Computed values

An ordered monolayer of the phosphonic acid C6H7O3P (R-PO(OH)2 → RPO3H* + H*, R = phenyl, H* on a surface anion) on unfunctionalized AlN(10-10) (4.32 molecules per nm², 2 per cell) was studied in rev-vdW-DF2 (remark: this kind of calculation missed its lab check; protons moved, so the layer isn't quite the equation's product; the molecules pull a cation off the surface, and may etch it), where its monolayer thickness (from the uncoated surface's top atom to the molecules', not counting H) equals 7.0 Å.
An O atom (neighbours Ga at 1.93 Å (which has 4 O), Zn at 2.02 Å (4 O), Zn at 2.02 Å (4 O), In at 2.11 Å (4 O); 3.98 Å from the defect) at an O vacancy (charge 0; the missing O was bonded to 1 In, 2 Ga and 1 Zn; nearest metals In at 1.6 Å, Ga at 2.0 Å, Zn at 2.1 Å, Ga at 2.2 Å and Zn at 3.6 Å) in amorphous In-Ga-Zn oxide (In:Ga:Zn = 1:3:2) was studied in LAK on r²SCAN geometries (remark: such values missed their lab check; a learned potential made the glass), where its quadrupole coupling C_Q of ¹⁷O equals -1.57 MHz and its field-gradient asymmetry η equals 0.69.
Within r²SCAN ΔSCF on r²SCAN+rVV10 geometries, an N atom (in C4H10N; bonded to 2 C, and to Ge of the surface) of the adsorbed product of the step SiH2(NEt2)2 → SiH2(NEt2)* + NEt2* on Ge(100)-p(2×2) (clean, buckled dimers) (coverage 0.78 per nm²) (remark: not checked against measurements; the product may have lower forms) is found to have a core-level N 1s binding-energy shift (relative to N bonded to 2 C and Si in gaseous SiH2(NEt2)2) of -1.09 eV, an initial-state part of the N 1s shift (relative to N bonded to 2 C and Si in gaseous SiH2(NEt2)2) of 1.12 eV and a final-state (screening) part of the N 1s shift (relative to N bonded to 2 C and Si in gaseous SiH2(NEt2)2) of -2.21 eV.
Within r²SCAN ΔSCF on r²SCAN+rVV10 geometries, a C atom (in C2H5; bonded to 3 H and C; 2.4 Å above the adsorbate-free surface's top heavy atom) of reacted AlEt3 (split into C2H5Al (on Ga and N) and 2 × C2H5 (on Ga)) on clean (10-10)-oriented GaN surface (coverage 1.01 per nm²) (remark: not checked against measurements; other products may be lower) is found to have a core-level C 1s binding-energy shift (relative to C bonded to 3 H and C in gaseous AlEt3) of -0.85 eV, an initial-state part of the C 1s shift (relative to C bonded to 3 H and C in gaseous AlEt3) of 0.69 eV and a final-state (screening) part of the C 1s shift (relative to C bonded to 3 H and C in gaseous AlEt3) of -1.54 eV.
Within LAK on r²SCAN geometries, the O atom (of those within 4 Å) whose 1s level changes most at an O vacancy holding one H (charge -1; with two electrons trapped on metals) in amorphous InGaZnO<sub>4</sub> cooled from the melt at 270 K/ps (remark: such values missed their lab check; a learned potential made the glass; most sites may ionize in a larger cell; some sites aren't minima in HSE06; some sites include a lasting rearrangement of the glass; most sites are probably less stable than at charge +1) is found to have a size of the quadrupole coupling C_Q of ¹⁷O (mean over 26 sites) of 3.79 MHz, a size of the quadrupole coupling C_Q of ¹⁷O (lowest of 26 sites) of 2.09 MHz, a size of the quadrupole coupling C_Q of ¹⁷O (highest of 26 sites) of 5.64 MHz, a scatter (1σ) of the size of the quadrupole coupling C_Q of ¹⁷O (over 26 sites) of 1.00 MHz, a size of the quadrupole coupling C_Q of ¹⁷O (mean over the 3 sites where it's bonded to 1 Ga and 2 Zn) of 4.44 MHz and a size of the quadrupole coupling C_Q of ¹⁷O (mean over the 4 sites where it's bonded to 1 In and 2 Ga) of 4.01 MHz.
the reaction Pt(Cp)* → Pt(cyclo[CCHCHCHCH])* + H* on Pt(111) was studied in optB88-vdW//rev-vdW-DF2 (remark: this method puts whole depositions too far uphill; an adsorbate's ring lies on the surface, and has nearly left its metal), where its reaction energy (each species adsorbed separately) equals 0.34 eV.
Within HSE06-D3(BJ) on r²SCAN+rVV10 geometries, a bilayer of PtSSe (Se-Pt-S from the bottom) on SnS2 in AbC AcB stacking (sites lettered from the bottom, anions in capitals, strained to a common lattice) (remark: not checked against measurements) is found to have an electrostatic potential step (vacuum above minus below) of -756.1 mV.
An O atom (bonded to 2 Ga and 1 Zn; 3.21 Å from the defect) at an O vacancy holding one H (charge -1; as H on metal; the missing O was bonded to 2 Ga and 1 Zn; nearest metals Ga at 1.8 Å, Ga at 1.8 Å, Zn at 2.4 Å, Zn at 3.0 Å and Zn at 3.3 Å) in amorphous ternary oxide containing gallium and zinc in a mole ratio of 1 to 1 was studied in r²SCAN (remark: not checked against measurements; a learned potential made the glass; metals trap two of the electrons; without the cell's charged background, about 0.2 eV higher per unit of positive charge; with the core hole its sign may differ), where its initial-state O 1s binding-energy shift (relative to its element's mean in the defect-free film) equals -0.65 eV and its initial-state O 1s binding-energy shift (relative to the same atom without the defect) equals 0.05 eV.